Calculated properties

r²SCAN+rVV10 gives a metal-ferroelectric-metal stack of (001)-oriented P4mm BaTiO₃ and V(001) electrodes at zero bias (16 cation planes thick, ending in TiO2 below and BaO above, bcc V strained to fit the film, abrupt single-domain model) (remark: not checked against measurements) a min. principal electrode strain for lattice matching to the film (tensile > 0) of -5.9 % and a maximum principal strain of the electrode matched to the film (tensile positive) of -5.9 %.

r²SCAN+rVV10 predicts that a shorted capacitor of tetragonal (P4mm) PbZr0.5Ti0.5O3 (001) between SrO-ended SrRuO3(001) electrodes (17 cation planes thick, ending in (Zr,Ti)O2, ordered alloy, cubic perovskite SrRuO3 strained to fit the film, abrupt single-domain model) (remark: not checked against measurements) has a min. principal electrode strain for lattice matching to the film (tensile > 0) of 1.7 % and a maximum principal strain of the electrode matched to the film (tensile positive) of 1.7 %.

r²SCAN+rVV10 gives an MFM capacitor at V = 0 (film: Pca21 ZrO₂ (001), both electrodes: MoN (0001) with Mo termination) (single-domain film of 8 cation layers, sharp interfaces, MoN (NiAs structure) strained to the film lattice, P relative to cubic fluorite) (remark: not checked against measurements) a min. principal electrode strain for lattice matching to the film (tensile > 0) of -7.6 % and a maximum principal strain of the electrode matched to the film (tensile positive) of 2.4 %.

r²SCAN+rVV10 gives a metal-ferroelectric-metal stack of (001)-oriented Pca2_1 HfO₂ and Ni-terminated NiSi₂(001) at zero bias (ferroelectric: 8 cation layers, single domain, electrodes: fluorite-type NiSi₂ strained to the ferroelectric, interfaces: abrupt, polarization reference: cubic fluorite) (remark: not checked against measurements) a min. principal electrode strain for lattice matching to the film (tensile > 0) of -6.7 % and a maximum principal strain of the electrode matched to the film (tensile positive) of -2.8 %.

r²SCAN+rVV10 gives a Hf₀.₅Zr₀.₅O₂(001) thin-film capacitor (monoclinic P21/c phase, Mo(110) electrodes, short-circuited) (8 cation planes thick, ordered alloy, clamped to the polar phase's lattice, twofold axis a along the polar phase's long axis, bcc Mo strained to fit the film, abrupt single-domain model) (remark: not checked against measurements) a min. principal electrode strain for lattice matching to the film (tensile > 0) of 0.7 % and a maximum principal strain of the electrode matched to the film (tensile positive) of 2.6 %.

r²SCAN+rVV10 gives a polar Pca2_1 Hf₀.₅Zr₀.₅O₂(001) slab between the (0001) faces of two rhenium electrodes shorted together (8 cation layers, ordered alloy, hcp Re strained to match the film, abrupt interfaces, single domain, polarization referenced to cubic fluorite) (remark: not checked against measurements) a min. principal electrode strain for lattice matching to the film (tensile > 0) of -4.8 % and a maximum principal strain of the electrode matched to the film (tensile positive) of 5.5 %.

r²SCAN+rVV10 predicts that a metal-ferroelectric-metal stack of (001)-oriented P4mm PbTiO₃ and Pt(001) electrodes at zero bias (25 cation planes thick, ending in TiO2, fcc Pt strained to fit the film, abrupt single-domain model) (remark: not checked against measurements) has a min. principal electrode strain for lattice matching to the film (tensile > 0) of -1.4 % and a maximum principal strain of the electrode matched to the film (tensile positive) of -1.4 %.

r²SCAN+rVV10 gives ferroelectric orthorhombic (Pca2_1) ZrO₂(111) sandwiched between short-circuited W(111) electrodes (abrupt single-domain model, 6 cation planes across the film, bcc W lattice-matched to the film by strain, cubic fluorite as the polarization reference) (remark: not checked against measurements) a min. principal electrode strain for lattice matching to the film (tensile > 0) of -7.2 % and a maximum principal strain of the electrode matched to the film (tensile positive) of -4.7 %.